First-principles data

DFT (r2SCAN) predicts that rhombohedral Mn₂Ir₄ZnGa [R3̄m, rhombohedral] has a maximum atomic magnetic moment μ_max of 3.64 μB, a spontaneous magnetization of 0.00 T, a modulus of the electron spin polarization P(EF) of 0.0 % and a FM stabilisation energy against the most favourable competing order of -98 meV per magnetic atom.
DFT (r2SCAN) predicts that rhombohedral FeAlF₆ [R3̄, rhombohedral] has a maximum atomic magnetic moment μ_max of 4.07 μB, a spontaneous magnetization of 0.00 T and a FM stabilisation energy against the most favourable competing order of -4 meV per magnetic atom.
DFT (r2SCAN) predicts that hexagonal Ti₂PbBi [P6̄m2, hexagonal] has an atomic volume of 23.5 Å3/atom.
DFT (PBE) gives monoclinic TaWNi₂B₂ [P2₁/m, monoclinic] an atomic volume of 10.7 Å3/atom.
DD-RSH-CAM with spin-orbit coupling predicts that tetragonal CsSiBS₄ [I4̄, tetragonal] has a calculated energy gap of 5.46 eV.
r²SCAN+U gives rhombohedral Ni₂InRuO₆ [R3, rhombohedral] a maximum atomic magnetic moment μ_max of 1.65 μB, a spontaneous magnetization of 0.11 T and a FM stabilisation energy against the most favourable competing order of -89 meV per magnetic atom.
r²SCAN+U predicts that monoclinic Cr₃F₈ [Pm, monoclinic] has a maximum atomic magnetic moment μ_max of 2.87 μB, a spontaneous magnetization of 0.00 T and a FM stabilisation energy against the most favourable competing order of -83 meV per magnetic atom.
DFT (r2SCAN) gives cubic MnCuGe [F4̄3m, cubic] a calculated energy gap of 0.00 eV.
DFT (r2SCAN) predicts that cubic Li₂Rh [Fm3̄m, cubic] has a ΔHf of 0.50 eV atom⁻¹.
DFT (r2SCAN) predicts that cubic NaLiSr₂F₆ [Fm3̄m, cubic] has an atomic volume of 12.3 Å3/atom.
hybrid DFT (HSE06) predicts that orthorhombic LiPbF₃ [Cmcm, orthorhombic] has a calculated energy gap of 5.27 eV.
DFT (r2SCAN) predicts that tetragonal Zr₄MoCoSi₂ [I4/mcm, tetragonal] has a calculated energy gap of 0.00 eV.
r²SCAN+rVV10 gives TlInCl2 [P21/m] a density of 5.60 g cm⁻³, a formation energy with respect to competing phases of 28 meV atom⁻¹ and a cohesive energy Ec of 3.01 eV atom⁻¹.
DFT (r2SCAN) gives cubic Sc₂ZnIn [Fm3̄m, cubic] a modulus of rigidity of 38 GPa and a Young's modulus E of 98 GPa.
hybrid DFT (HSE06) predicts that monoclinic NbSiCl₈ [C2/m, monoclinic] has a calculated energy gap of 2.19 eV.
DFT (r2SCAN) predicts that orthorhombic LuZrNi₂ [Amm2, orthorhombic] has an atomic volume of 17.3 Å3/atom.
DFT (r2SCAN) predicts that Lu2AgNbO6 [Pnnm] has a ΔHf of -2.98 eV atom⁻¹.
r²SCAN+rVV10 predicts that hexagonal Rb₂Te [P6₃/mmc, hexagonal] has a net magnetic moment μ of 0.00 μB/atom.
DFT (r2SCAN) predicts that orthorhombic SrNiPd₄Sb₃ [Cmc2₁, orthorhombic] (spin polarization neglected) has a density of 8.42 g cm⁻³, a cohesive energy Ec of 3.97 eV atom⁻¹ and a density of states at the Fermi level of 0.37 per eV per atom.
DFT (r2SCAN) gives cubic Fe₂CoRh [Fm3̄m, cubic] a maximum atomic magnetic moment μ_max of 3.28 μB, a spontaneous magnetization of 2.15 T, a modulus of the electron spin polarization P(EF) of 58 % and a FM stabilisation energy against the most favourable competing order of 189 meV per magnetic atom.
DFT (r2SCAN) gives tetragonal Eu₃In₂C₂ [I4/mmm, tetragonal] a maximum atomic magnetic moment μ_max of 6.73 μB, a spontaneous magnetization of 1.46 T, a modulus of the electron spin polarization P(EF) of 49 % and a FM stabilisation energy against the most favourable competing order of 7 meV per magnetic atom.
hybrid DFT (HSE06) gives tetragonal Ca₂InTaO₆ [I4/m, tetragonal] a calculated minimum vertical gap between the valence and conduction bands of 5.72 eV.
r²SCANh gives monoclinic KNO₂ [Cm, monoclinic] a net magnetic moment μ of 0.00 μB/atom.
DFT (r2SCAN) gives tetragonal Mg₃ZrCu₂Hg₂ [P4mm, tetragonal] an atomic volume of 18.1 Å3/atom.